Computed values

At the r²SCAN level, CaLaCu$_2$O$_4$ (space group I4/mmm, no. 139) shows a reflectivity difference ΔR between polarisations at λ = 633 nm of 16 points, an average interband ε$_2$ from 800 to 2500 nm of 0.0, a mean absorption cross section per unit volume of a small sphere in water at wavelengths from 700 to 1350 nm of 26.7 μm² per μm³ and a mean absorption cross section per unit volume of a small sphere in water at wavelengths from 400 to 700 nm of 10.1 μm² per μm³. According to r²SCAN, K$_{12}$WO$_6$ (space group P-3, no. 147) has a reflectivity difference ΔR between polarisations at λ = 633 nm of 8 points, an average interband ε$_2$ from 800 to 2500 nm of 6.2, a mean absorption cross section per unit volume of a small sphere in water at wavelengths from 700 to 1350 nm of 55.4 μm² per μm³ and a mean absorption cross section per unit volume of a small sphere in water at wavelengths from 400 to 700 nm of 10.5 μm² per μm³. According to r²SCAN, SrLaC4 (space group I41/amd) has a reflectivity difference ΔR between polarisations at λ = 633 nm of 62 points, an average interband ε$_2$ from 800 to 2500 nm of 11.6, a mean absorption cross section per unit volume of a small sphere in water at wavelengths from 700 to 1350 nm of 35.1 μm² per μm³ and a mean absorption cross section per unit volume of a small sphere in water at wavelengths from 400 to 700 nm of 15.8 μm² per μm³. At the r²SCAN level, Na$_{12}$HfO$_6$ (space group R-3, no. 148) shows a reflectivity difference ΔR between polarisations at λ = 633 nm of 3 points, an average interband ε$_2$ from 800 to 2500 nm of 6.9, a mean absorption cross section per unit volume of a small sphere in water at wavelengths from 700 to 1350 nm of 21.6 μm² per μm³ and a mean absorption cross section per unit volume of a small sphere in water at wavelengths from 400 to 700 nm of 25.1 μm² per μm³. According to r²SCAN, HgB$_4$N$_4$ (space group P-6m2, no. 187) has a reflectivity difference ΔR between polarisations at λ = 633 nm of 65 points. According to r²SCAN, K$_{12}$TaO$_6$ (space group R-3, no. 148) has a reflectivity difference ΔR between polarisations at λ = 633 nm of 5 points, an average interband ε$_2$ from 800 to 2500 nm of 6.3, a mean absorption cross section per unit volume of a small sphere in water at wavelengths from 700 to 1350 nm of 37.5 μm² per μm³ and a mean absorption cross section per unit volume of a small sphere in water at wavelengths from 400 to 700 nm of 13.4 μm² per μm³. At the r²SCAN level, LaHfN$_2$ (space group R-3m, no. 166) shows a reflectivity difference ΔR between polarisations at λ = 633 nm of 14 points, an average interband ε$_2$ from 800 to 2500 nm of 10.7, a mean absorption cross section per unit volume of a small sphere in water at wavelengths from 700 to 1350 nm of 15.1 μm² per μm³ and a mean absorption cross section per unit volume of a small sphere in water at wavelengths from 400 to 700 nm of 24.7 μm² per μm³. At the r²SCAN+rVV10 level, LiMg$_4$Pd$_4$GeSb$_3$ (space group R3m, no. 160) shows a reflectivity difference ΔR between polarisations at λ = 633 nm of 6 points and a color coordinate difference a* − b* of 67. According to r²SCAN, Mg$_3$NbN$_3$F (space group Pm-3m, no. 221) has a reflectivity difference ΔR between polarisations at λ = 633 nm of 0 points, an average interband ε$_2$ from 800 to 2500 nm of 0.8, a mean absorption cross section per unit volume of a small sphere in water at wavelengths from 700 to 1350 nm of 43.2 μm² per μm³ and a mean absorption cross section per unit volume of a small sphere in water at wavelengths from 400 to 700 nm of 4.9 μm² per μm³. According to r²SCAN, C$_{14}$H$_3$F$_4$ (space group P-6, no. 174) has a reflectivity difference ΔR between polarisations at λ = 633 nm of 3 points, an average interband ε$_2$ from 800 to 2500 nm of 0.1, a mean absorption cross section per unit volume of a small sphere in water at wavelengths from 700 to 1350 nm of 28.0 μm² per μm³ and a mean absorption cross section per unit volume of a small sphere in water at wavelengths from 400 to 700 nm of 3.1 μm² per μm³. At the r²SCAN level, half-Heusler MgCuSn shows a reflectivity difference ΔR between polarisations at λ = 633 nm of 0 points, an average interband ε$_2$ from 800 to 2500 nm of 12.1, a mean absorption cross section per unit volume of a small sphere in water at wavelengths from 700 to 1350 nm of 4.0 μm² per μm³ and a mean absorption cross section per unit volume of a small sphere in water at wavelengths from 400 to 700 nm of 18.3 μm² per μm³. At the r²SCAN level, Ca$_4$ScN$_3$ (space group R-3m, no. 166) shows a reflectivity difference ΔR between polarisations at λ = 633 nm of 15 points, an average interband ε$_2$ from 800 to 2500 nm of 0.1, a mean absorption cross section per unit volume of a small sphere in water at wavelengths from 700 to 1350 nm of 14.2 μm² per μm³ and a mean absorption cross section per unit volume of a small sphere in water at wavelengths from 400 to 700 nm of 7.8 μm² per μm³. At the r²SCAN level, orthorhombic perovskite CaVO$_3$ shows a reflectivity difference ΔR between polarisations at λ = 633 nm of 2 points, an average interband ε$_2$ from 800 to 2500 nm of 4.9, a mean absorption cross section per unit volume of a small sphere in water at wavelengths from 700 to 1350 nm of 18.9 μm² per μm³ and a mean absorption cross section per unit volume of a small sphere in water at wavelengths from 400 to 700 nm of 1.6 μm² per μm³. At the r²SCAN level, Li$_2$Ti$_3$N$_4$ (space group R-3m, no. 166) shows a reflectivity difference ΔR between polarisations at λ = 633 nm of 42 points and a color coordinate difference a* − b* of 12. According to r²SCAN, Ca$_2$Nd$_2$O$_3$N (space group R-3m, no. 166) has a reflectivity difference ΔR between polarisations at λ = 633 nm of 25 points, an average interband ε$_2$ from 800 to 2500 nm of 0.2, a mean absorption cross section per unit volume of a small sphere in water at wavelengths from 700 to 1350 nm of 24.7 μm² per μm³ and a mean absorption cross section per unit volume of a small sphere in water at wavelengths from 400 to 700 nm of 19.8 μm² per μm³. At the r²SCAN level, Ga8Sn2O15 (space group C2/c) (wavelength: 633, thickness: 10) shows a reflectivity difference ΔR between polarisations at λ = 633 nm of 24 points, a mean absorption cross section per unit volume of a small sphere in water at wavelengths from 400 to 700 nm of 10.3 μm² per μm³, a mean absorption cross section per unit volume of a small sphere in water at wavelengths from 700 to 1350 nm of 3.7 μm² per μm³ and an average interband ε$_2$ from 800 to 2500 nm of 0.2.